Calculated properties

wurtzite GaN in P63mc, (10-10) surface, 8.3 Å film; revPBE+D3(BJ); ionization energy: 5.40 eV [expt.: GaN (P63mc): ionisation energy = 7.5 eV (p-type; sum of electron affinity and band gap)]